Simulation summary

* the gas-phase reaction SiCl3(CH2CH2CH3) + Si(O)(OSiH3)3 → SiCl3(CHCH2CH3) + Si(OH)(OSiH3)3, second reactant: a molecular model of a non-bridging oxygen, which is an Si-O radical; surface modeled: silica: transition-state theory with Eckart tunneling on ωB97M-V//ωB97X-D3(BJ) (remark: not checked against measurements; overstated, as the saddle lies below the reactants) log10 of the rate constant in cm³ molecule⁻¹ s⁻¹ (100 °C, high-pressure limit) -15.0, log10 of the rate constant in cm³ molecule⁻¹ s⁻¹ (200 °C, high-pressure limit) -15.5, log10 of the rate constant in cm³ molecule⁻¹ s⁻¹ (300 °C, high-pressure limit) -15.8, log10 of the rate constant in cm³ molecule⁻¹ s⁻¹ (400 °C, high-pressure limit) -16.0
* Cu2O(100) (native Cu oxide model, 5.6 bridging OH/nm²) vs. a-SiO2 (4.1 OH/nm²), initial uptake of tricarbonyl(trimethylenemethane)ruthenium after the inhibitor acetic acid (100 Pa; a layer with a one-molecule gap in each cell wherever it stays), p_precursor = 10 Pa: transition-state theory on r2SCAN+rVV10 (no better than guessing on published processes) (remark: this method missed its lab check on sticking probabilities; first steps on ideal surfaces, not a film's selectivity; one patch of a glass that a learned potential made; the limits are for a further step that takes 1 s or no time; the reference surface relaxed to a lower form; the slab has a lower form; this approach missed its lab check on selectivity; uptake on oxidised Cu is rough) lower limit of log10 of the uptake rate on oxidised Cu over that on SiO2 (150 °C) -7.1, lower limit of log10 of the uptake rate on oxidised Cu over that on SiO2 (250 °C) -5.9, upper limit of log10 of the uptake rate on oxidised Cu over that on SiO2 (150 °C) -3.3, upper limit of log10 of the uptake rate on oxidised Cu over that on SiO2 (250 °C) -0.5
* electron-induced heterolytic cleavage AsS2 → AsS⁺ + S⁻ in the gas phase: r2SCAN-D4//ωB97X-D3(BJ) (remark: not checked against measurements) thermochemical threshold energy at 0 K 8.80 eV
* amorphous Al2O3 with 7.2 OH per nm², reaction O-H* + AlMe3 → O-AlMe2* + CH4 (AlMe3 = trimethylaluminium) at a full inhibitor layer of bis(dimethylamino)dimethylsilane (bound by SiMe2(NMe2)2 + H* → SiC4H12N* + C2H7N; 1.8 per nm²), 1.11 nm² cell: ωB97M-V//r2SCAN+rVV10 (remark: not checked against measurements; one patch of a glass that a learned potential made; the slab has a lower form) transition-state energy (relative to the separated reactants) -0.50 eV, activation barrier (from the adsorbed state) 1.18 eV, shift of the transition-state energy by the inhibitor (inhibited less uninhibited surface, each at its best site) 0.83 eV, reaction energy (from the separated reactants to the adsorbed products) -2.65 eV, reaction energy (from the separated reactants to the separated products) -2.38 eV
* diamond cubic Si (space group Fd-3m, No. 227), vacancy–C defect pair (VSi–CSi), spin magnetic moments of 1 and 0 μB in charge states -1 and -2, respectively: HSE (remark: the spin is unsure; such barriers missed their lab check, and real ones can be far lower) classical capture barrier from the configuration-coordinate curves (electron capture at charge -1) 0.05 eV, Marcus capture barrier (electron capture at charge -1) 0.02 eV, Marcus capture barrier (hole capture at charge -2) 0.47 eV
* a 5-atom Ni cluster on monolayer WSe2: r2SCAN+rVV10 (remark: this method missed its lab check; reactions weren't searched for, so a lower one may exist) energy of a form that breaks surface bonds, relative to the lowest intact form -3.24 eV
* Al(CH3)3* → Al(CH3)2* + CH3* on Ru-precovered, Al-terminated RuAl(100) (22.3 Ru/nm²), slab cell with a surface area of 1.07 nm²: optB88-vdW//rev-vdW-DF2 (remark: the same calculation in rev-vdW-DF2 missed its lab check on clean surfaces' barriers; the program warned about an electronic state; the layer is metastable; no saddle was found on the path) energy of the proposed path's top relative to the gas-phase reactant -3.34 eV, energy of the proposed path's top less that on the clean surface, both relative to the gas -2.78 eV
* w-ZnO:Cd with Cd at 33.3% of cation sites, zero stress, one Zn32Cd16O48 special quasirandom structure (SQS): r2SCAN+rVV10 (remark: not checked against measurements) electromechanical coupling kt² 11.5 %
* breaking of the Si–N bond by an aqueous F⁻ ion in a Si(OSiH3)2(OH)-NHSiH3 cluster representing silicon oxynitride, plus 3 explicit H2O, etchant conc. 1 M, proceeding associatively: r2SCAN-D4/SMD//B3LYP-D4 (remark: this method missed its lab check; in ωB97M-V/SMD it lies below a neighboring minimum, so is no barrier from that side) Gibbs energy of the fourth transition state relative to the separated reactants (Si-N breaks, 25 °C) 31.2 kJ/mol
* diamond-cubic Ge, substitutional Se atom (SeGe), spin magnetic moments of 1 and 0 μB in charge states +1 and 0, respectively: DD-r2SCAN (remark: such values missed their lab check) relaxation energy (charge +1, from the geometry of charge 0) 0.01 eV, Huang Rhys factor (charge +1, from the geometry of charge 0) 0.45, effective phonon energy (charge +1, along the +1/0 configuration coordinate) 21 meV, relaxation energy (charge 0, from the geometry of charge +1) 0.01 eV, Huang Rhys factor (charge 0, from the geometry of charge +1) 0.43, effective phonon energy (charge 0, along the +1/0 configuration coordinate) 21 meV
* amorphous InGaZnO_x (In/Ga/Zn molar ratio 2/1/2), Ga atom (neighbours O at 1.86, 1.86, 1.87 and 1.92 Å; H at 1.99 Å; nearest metal Zn at 2.89 Å; 1.99 Å from the defect) at interstitial H (charge 0; as H on metal; nearest metals Zn at 1.7 Å, Ga at 2.0 Å, In at 2.9 Å, In at 3.0 Å and Ga at 3.2 Å): r²SCAN (remark: a learned potential made the glass; the structure isn't a minimum in HSE06; this method's Ga and In couplings were 30 to 70% too small in two measured radicals; the isotropic part lacks core polarization; this form is never the stable one in HSE06) isotropic ⁶⁹Ga hyperfine coupling -116 MHz, principal ⁶⁹Ga hyperfine value (smallest in size) -112 MHz, principal ⁶⁹Ga hyperfine value (middle in size) -118 MHz, principal ⁶⁹Ga hyperfine value (largest in size) -119 MHz
* amorphous Si3N4 with 4.3 NH2 and 4.3 NH per nm², reaction [C5H7O2]* + Ru(tmm)(CO)3 → [C5H7O2]Ru(tmm)(CO)2* + CO (Ru(tmm)(CO)3 = tricarbonyl(trimethylenemethane)ruthenium) at a full inhibitor layer of acetylacetone (enol) (bound by Hacac + NH2* → C5H7O2* + NH3; 3.4 per nm²), less one molecule per cell,, 1.16 nm² cell: r2SCAN+rVV10 (remark: not checked against measurements; an unconfirmed saddle; its edge-sharing tetrahedra may be unusually reactive; one patch of a glass that a learned potential made; the slab has a lower form) transition-state energy (relative to the separated reactants) 1.19 eV, activation barrier (from the adsorbed state) 1.85 eV
* quartz (SiO2) (space group P3221, No. 154), Al atom occupying a Si lattice site (AlSi), charge +1, spin 1, about C2 symmetry, nucleus: Si with 4 O at 1.60 to 1.63 Å, 3.87 Å from the atom with the most spin, mean of 2 alike: HSE (remark: HSE06, which gave the structure, may spread the hole too far; the isotropic part lacks core polarization) isotropic ²⁹Si hyperfine coupling a 2.08 MHz, axial ²⁹Si hyperfine coupling b (A∥ = a + 2b) -0.25 MHz
* CH3CHC(ads) → CH2CHC(ads) + H(ads) on the Ru(0001) surface: rev-vdW-DF2 (remark: not checked against measurements) reaction energy (each species adsorbed separately) -0.19 eV
* Cu (space group Fm-3m, No. 225), pair of substitutional phosphorus atoms on the Cu sublattice, 108-site cell, d_pair = 3.71 Å, site-to-site distance 3.57 Å, 4 host neighbors in common: r²SCAN change in the relaxation volume on pairing 0.2 Å³, largest displacement of a host atom 0.03 Å, Bader charge of P -0.58 e, shortest P-Cu distance 2.49 Å, displacement of P off the lattice site 0.07 Å
* reaction Ni(tmeda)Cl2* → Ni(tmeda)Cl* + Cl* on Ni-terminated δ-Ni2Si(100) (axes b < a < c), tmeda: tetramethylethylenediamine: RPBE//rev-vdW-DF2 (remark: may be bound too weakly, as this method favours another spin) activation barrier from the adsorbed reactant 0.26 eV, energy of the transition state relative to the gas-phase reactant -0.62 eV
* Si-doped monoclinic ZrO2 (P21/c) with 6.25% of cation sites doped and uncompensated O vacancies on 3.12% of O sites, zero stress, one Zr30Si2O62 special quasirandom structure (SQS): r2SCAN+rVV10 mean Born effective charge of Si 2.99 e, mean Born effective charge of Zr 5.31 e, mean Born effective charge of O -2.67 e
* underdense amorphous InGaZnO4 of density 5.53 g/cm³, O atom (bonded to 1 In, 1 Ga and 1 Zn; 2.79 Å from the defect) at an O vacancy (charge +2; the missing O was bonded to 1 In, 2 Ga and 1 Zn; nearest metals In at 2.4 Å, Ga at 2.5 Å, Zn at 2.5 Å, Ga at 2.7 Å and Ga at 3.3 Å): r²SCAN (remark: not checked against measurements; a learned potential made the glass; without the cell's charged background, about 0.2 eV higher per unit of positive charge; with the core hole its sign may differ) initial-state O 1s binding-energy shift (relative to its element's mean in the defect-free film) 0.01 eV, initial-state O 1s binding-energy shift (relative to the same atom without the defect) 0.29 eV
* interstitial H in a non-crystalline In-Ga-Zn mixed oxide (In:Ga:Zn = 2:1:1 by moles of metal), charge -1, hydroxyl O bonded to Zn at 2.05 Å and In at 2.23 and 2.25 Å, next O at 1.99 Å from H: r²SCAN (remark: a learned potential made the glass; this method's wavenumbers just missed their lab check) harmonic O-H stretch wavenumber 3453 cm-1, O-H bond length 0.979 Å, Bader charge of H 0.59 e
* gaseous BCl3(PH3), name: trichloro(phosphine)boron: ωB97X-D3(BJ) Hirshfeld charge on the B atom 0.01 e, Hirshfeld charge on each Cl atom -0.14 e, Hirshfeld charge on the phosphine ligand 0.42 e
* monoclinic HfO2 (space group P21/c), N on O's site next to a vacancy of O, charge +3, on the O site with 3 Hf at 2.04 to 2.14 Å: r²SCAN Bader charge of O (one atom 2.9 Å from the defect's centre) -1.37 e, Bader charge of Hf (one atom 2.9 Å from the defect's centre) 2.63 e, Bader charge of O (one atom 3.0 Å from the defect's centre) -1.33 e, Bader charge of Hf (one atom 3.1 Å from the defect's centre) 2.61 e, Bader charge of O (one atom 3.3 Å from the defect's centre) -1.34 e, Bader charge of Hf (one atom 3.5 Å from the defect's centre) 2.60 e
* free pair of neutral sulfur and bromine atoms, for the lowest state found, signed by the polarity of the bromine end: scalar-relativistic r2SCAN dipole moment (0.5 Å apart) 0.48 D, dipole moment (0.6 Å apart) 1.08 D, dipole moment (0.7 Å apart) 1.49 D, dipole moment (0.8 Å apart) 1.59 D, dipole moment (0.9 Å apart) 1.20 D, dipole moment (1 Å apart) 1.02 D
* oxygen vacancy (V_O) close to the interface between amorphous HfO2 and amorphous InGa3Zn2O8, 5.0 Å from interface 2 in a-InGa3Zn2O8, coordinated by 2 Ga and 1 In: TASK (remark: one site in one model; a metastable level in HSE06; includes a wider rearrangement of the stack; the same calculation in HSE06 missed its lab check) transition level above valence band of amorphous InGa3Zn2O8 (+1/0) 1.17 eV
* the gas-phase ion-pair formation e⁻ + CH2NH2 → NH2CH⁺ + H⁻ + e⁻, parent molecule: aminomethyl radical: CCSD(T)//ωB97X-D3(BJ) (remark: not checked against measurements) thermochemical threshold energy at 0 K 10.56 eV